Calculated properties

| Crystal | Case | Method | Remark | Result |
|---|---|---|---|---|
| free-standing (111) slab of monoclinic (P21/c) ZrO2 with 5 cation layers | with 5 adsorbed H2O per face in a 49 Å² surface unit cell | one-shot HSE06 on r2SCAN+rVV10 orbitals and geometries | this method missed its lab check; some molecules are loosely bound and turn easily; sensitive to the arrangement of H; the k-mesh can miss a band edge | ionisation energy (from the bulk band edge, mean of both faces) 6.23 eV |
| slab model of the orthorhombic Pca21 HfO2 (110) surface (free-standing, 8 cation layers) | biaxially strained by -3%, bare surfaces, polar axis [001] | one-shot HSE06 on r2SCAN+rVV10 orbitals and geometries | this method missed its lab check; it may have no barrier to the lower form; only metastable; the k-mesh can miss a band edge | ionisation energy (from the bulk band edge, mean of both faces) 6.99 eV |
| vacuum-separated Hf0.5Zr0.5O2 (110) slab containing 6 cation planes and constructed from the tetragonal structure (space group P42/nmc) | indices in the a, b, c = 3.6, 3.6, 5.2 Å setting, Hf/Zr alternating plane by plane, after adsorption of 1 HCl per side per 26 Å² cell | r2SCAN+rVV10 | the same calculation in HSE06 missed its lab check; it may have no barrier to the lower form; sensitive to the arrangement of H; only metastable; the k-mesh can miss a band edge | ionisation energy (from the bulk band edge, mean of both faces) 7.78 eV |
| a free-standing (100) film of 4 cation layers cut from α-PbO2-type (Pbcn) SnO2 | indexed on a 4.7 × 5.7 × 5.2 Å cell, bare | one-shot HSE06 on r2SCAN+rVV10 orbitals and geometries | not checked against measurements; the k-mesh can miss a band edge | ionisation energy (mean of both faces) 9.13 eV |
| 6-cation-layer α-Al2O3(11-20) slab (corundum, R-3c) in vacuum | 1 oxygen per 36 Å² of each face exchanged for 2 fluorine apiece, indices for lattice parameters 4.8, 4.8 and 13.0 Å | one-shot HSE06 on r2SCAN+rVV10 orbitals and geometries | this method missed its lab check; the k-mesh can miss a band edge | ionisation energy (from the bulk band edge, mean of both faces) 9.41 eV |
| freestanding rutile-type TiO2 (P42/mnm) nanosheet with (001) faces and a thickness of 16 cation layers | pristine surface | r2SCAN+rVV10 | not checked against measurements; the k-mesh can miss a band edge | ionisation energy (mean of both faces) 6.11 eV; electron affinity (mean of both faces) 3.75 eV; theoretical band gap (counting any surface states) 2.36 eV |
| unsupported slab model of β-Ga2O3(-201) built from 6 cation layers of the C2/m crystal | Miller indices referred to a 12.2 × 3.0 × 5.8 Å cell, 2×1 surface cell, 1 NH3 adsorbed per 45 Å² cell on each surface | r2SCAN+rVV10 | not checked against measurements; sensitive to the arrangement of H; the k-mesh can miss a band edge | ionisation energy (face with the higher vacuum level) 5.31 eV; ionisation energy (face with the lower vacuum level) 5.27 eV; electron affinity (face with the higher vacuum level) 2.27 eV; electron affinity (face with the lower vacuum level) 2.23 eV; theoretical band gap (counting any surface states) 3.04 eV |
| free-standing α-PbO2-type (Pbcn) GeO2(001) slab with 10 cation layers | indices defined for lattice constants 4.3, 5.3, 4.8 Å, nothing adsorbed | one-shot HSE06 on r2SCAN+rVV10 orbitals and geometries | not checked against measurements; the k-mesh can miss a band edge | ionisation energy (mean of both faces) 8.80 eV; electron affinity (mean of both faces) 4.88 eV; theoretical band gap (counting any surface states) 3.92 eV |